Crystal  Space group  System  Theory  Remark  Result
N vacancy near the interface of SiO2 on Si3N4 (model 2)  -  4.9 Å deep in the a-Si<sub>3</sub>N<sub>4</sub> layer measured from interface 2, bonded to 3 Si  hybrid DFT (HSE06)  one site in one model; a metastable level; the glass itself may hold the carrier; not converged with the cell's size; this method missed its lab check  transition level above valence band of amorphous Si3N4 (-1/-2) 4.14 eV; transition level below conduction band of amorphous Si3N4 (-1/-2) 0.31 eV; transition level above valence band of amorphous SiO2 (-1/-2) 6.75 eV; transition level below conduction band of amorphous SiO2 (-1/-2) 0.72 eV
dissociation of adsorbed AlH<sub>2</sub>(acac) into adsorbed AlH<sub>2</sub> and adsorbed acetylacetonate on the (111) surface of Pt  -  acac: acetylacetonate  optB88-vdW//rev-vdW-DF2  the same calculation in rev-vdW-DF2 missed its lab check; the path may rise further; only an estimate, as no saddle converged; further bonds break past the saddle  activation barrier from the adsorbed reactant 0.11 eV; energy of the transition state relative to the gas-phase reactant -0.24 eV
dimerized Si(100) (2×1) fully covered by OH/H pairs, one per dimer, with the OH groups in line along one side of the row  -  C atom (in a molecule with no bond to the surface; bonded to 2 O and C) of intact adsorbed EtCOOH, surface coverage 0.85 nm⁻²  HSE06 ΔSCF on r2SCAN+rVV10 geometries  not checked against measurements; the surface is metastable, as it has a lower form; at best metastable, as a reacted form is lower; less sure, as electrons probably drifted into a level that the hole pulls down  core-level C 1s binding-energy shift (relative to C bonded to 2 O and C in gaseous EtCOOH) -1.48 eV
a Ga dangling bond (backed by three As) near the interface of Al2O3 on In0.5Ga0.5As(110)  -  0.8 Å into the In0.5Ga0.5As from interface 2, the lower (110) face of In0.5Ga0.5As against Al2O3, total charge 0, reaction: Ga-H → bare Ga + H in a nearby bond  HISS + transition-state theory with a kT/h prefactor  one path at one site in one model; the bonds that change differ from those named; not checked against measurements  log10 of the zero-point-corrected forward rate per second (at 125 °C) -7.7; log10 of the zero-point-corrected forward rate per second (at 400 °C) 1.0
Ge(111):Cl  -  reaction GeH4(g) + Cl* → GeH3* + HCl(g) (exchange with a surface group; the two bonds swap partners) at a surface Ge atom, surface supercell of 1.25 nm²  RPBE//r2SCAN+rVV10  not checked against measurements  adsorption energy before reaction (negative if bound) 0.08 eV; reaction energy (from the separated reactants to the separated products) 0.16 eV
θ-Al<sub>2</sub>O<sub>3</sub>  C2/m  (Ga<sub>Al</sub> + Si<sub>Al</sub>) complex, charge 0, spin 1/2, on the Al site with 4 O at a mean 1.77 Å and the Al site with 4 O at a mean 1.77 Å, about C1 symmetry, nucleus: Si with 4 O at 1.66 to 1.72 Å, part of the defect and with the most spin  hybrid DFT (HSE06)  this charge is never the stable one; the isotropic part lacks core polarization  isotropic ²⁹Si hyperfine coupling a -346 MHz; axial ²⁹Si hyperfine coupling b (A∥ = a + 2b) -23.7 MHz
layered hexagonal (held flat) AlN with Mg on 8.33% of the cation sites and Sn on 8.33% of the cation sites  -  stress-free, one quasi-random Al40Mg4Sn4N48 cell  HSE06 on r2SCAN+rVV10 geometries  this method missed its lab check  calculated band gap (counting any defect levels) 3.38 eV
the gas-phase protolysis AlCl2F + HCl → AlCl3 + HF  -  -  PW6B95-D3(BJ)//ωB97X-D3(BJ)  -  reaction enthalpy at 298 K 24.0 kJ/mol
*MoOCl<sub>4</sub> → *MoCl<sub>4</sub> + *O on Mo(110) predosed with aluminum to 14.3 atoms nm⁻²  -  A = 1.12 nm²  optB88-vdW//rev-vdW-DF2  the same calculation in rev-vdW-DF2 missed its lab check on clean surfaces' barriers; the saddle has no imaginary mode on a rigid slab  energy of the transition state relative to the gas-phase reactant -3.90 eV; energy of the transition state less that on the clean surface, both relative to the gas 1.97 eV
PtAl  P213  free-standing 1.22 nm thick (100) film, 10 atomic layers, both faces Al/Pt-terminated and cut 0.92 Å above the next Al/Pt layer, with 4.2 H atoms/nm² adsorbed in an ordered layer on the top face  DFT (r2SCAN)  -  height of H above the film's highest atom 1.52 Å; shortest distance from adsorbed H to Pt 1.60 Å
Ge atom dissolved interstitially in amorphous TiO<sub>2</sub>  -  q = +4 e, averaged over the simulation cells  PBEsol on r2SCAN geometries  not checked against measurements; a learned potential made the glass; a lower path may be missing  barrier to migrate 10 Å from its lowest site 2.70 eV
the reaction MoO2Cl2* → MoOCl2* + O* on Si-terminated tetragonal MoSi2(112) precovered with 4.8 Cl per nm²  -  1.24 nm² cell  rev-vdW-DF2  the saddle has no imaginary mode on a rigid slab; the surface itself rearranges; the layer rearranges into a higher form than its reference, and a lower one may exist  zero-point correction to the forward barrier -0.02 eV
Ga7AlAs8  F-43m  Zr on Ga's site, an ordered alloy, on the 24g site with 4 As neighbours at a mean 2.46 Å  hybrid DFT (HSE06)  -  distance from the Zr atom to its nearest neighbour, As (charge +1) 2.58 Å; displacement of the Zr atom from the lattice site (charge +1) 0.12 Å
Si vacancy with added 3 H near the interface of pseudomorphic Si0.75Ge0.25 on Si(001)  -  3.4 Å from interface 1 on the Si side  TASK  one site in one model; the same calculation in HSE06 missed its lab check  transition level above valence band of Si0.75Ge0.25 (0/-1) 0.63 eV
α-cristobalite SiO<sub>2</sub>(101) with a single-silanol density of 4.9 nm⁻²  -  reaction O-Zr(C5H5)(NMe2)2* + NH3 → O-Zr(NH2)(NMe2)2* + CpH (co-reactant's ligand exchange; following O-H* + ZrCp(NMe2)3 → O-Zr(C5H5)(NMe2)2* + HNMe2; the grafted Zr is bonded to one O of the surface), simulation cell of area 1.63 nm²  transition-state theory on RPBE//r2SCAN+rVV10  r2SCAN+rVV10 missed its lab check on barriers; a barrierless path may exist; a higher saddle may lie on the way  log10 of the rate of crossing the barrier in s⁻¹ (from the gas at 1 Torr, per free site, 100 °C) -12.0; log10 of the rate of crossing the barrier in s⁻¹ (from the gas at 1 Torr, per free site, 200 °C) -8.8; log10 of the rate of crossing the barrier in s⁻¹ (from the gas at 1 Torr, per free site, 300 °C) -6.7; log10 of the rate of crossing the barrier in s⁻¹ (from the gas at 1 Torr, per free site, 400 °C) -5.2; log10 of the rate constant of crossing the barrier in s⁻¹ (from the adsorbed state, 100 °C) -3.9; log10 of the rate constant of crossing the barrier in s⁻¹ (from the adsorbed state, 200 °C) -0.3
AlHBr on Al-terminated D0₂₃-ZrAl<sub>3</sub>(110)  -  -  rev-vdW-DF2  -  shortest bond from adsorbate Al to surface Al 2.66 Å; shortest bond from adsorbate Al to surface Zr 2.74 Å; shortest bond from adsorbate H to surface Al 1.77 Å; Al-Br bond length within the adsorbate 2.30 Å; Al-H bond length within the adsorbate 1.78 Å